Mn2PtCu (space group F222) by DFT-PBEsol (remark: not the ground state) -> density of states within about 0.4 eV of the Fermi level 0.814 states/eV per atom, spin polarisation near the Fermi level -5.26 %, shear modulus (Hill average) 66.70 GPa, Young's modulus (Hill average) 175.2 GPa, largest spin moment on one atom 3.554 μB, Poisson's ratio (Hill average) 0.313
IrNb (space group P4/mmm), Al_Nb, Al doping level: 12.5% by optB88-vdW -> density of states within about 0.4 eV of the Fermi level 0.562 states/eV per atom
SnAg₆Sb (space group P6̄m2) by r²SCAN+rVV10 -> density of states within about 0.4 eV of the Fermi level 0.255 states/eV per atom
NbTaHf₂Ge₂ (space group Immm) by DFT-r2SCAN -> density of states within about 0.4 eV of the Fermi level 0.438 states/eV per atom
A15 PdV₃ by DFT-PBEsol -> density of states within about 0.4 eV of the Fermi level 1.330 states/eV per atom
Ga4AlPSb4 (space group R3m), Cd substituting for Ga (site 3 of 4), 1 in 12 by N12 -> density of states within about 0.4 eV of the Fermi level 0.152 states/eV per atom
AlCo₂RuC (space group P4/mmm), Ge_C, Ge doping level: 25% by DFT (LDA) -> density of states within about 0.4 eV of the Fermi level 0.890 states/eV per atom, spin polarisation near the Fermi level -10.77 %, net spin moment of the cell 2.389 μB, largest spin moment on one atom 0.491 μB
Al₄AuRu₃ (space group Pmmm), Si_Al (next to 6 Al and 8 Ru), 1/16 substitution by DFT-HSE06 -> density of states within about 0.4 eV of the Fermi level 0.135 states/eV per atom